{"compound": "Bi2 Ge1 Te4", "space_group": "R-3m, #166", "system": "nanosheet, 1-layer", "method": "r2SCAN+rVV10", "average distance from each atom to its closest neighbor [Å]": 3.024, "z_max − z_min of the atomic positions [Å]": 11.02, "cell parameter a [Å]": 4.323}
{"compound": "aluminium nitride", "system": "nanosheet", "method": "HSEsol", "electron affinity [eV]": 2.16}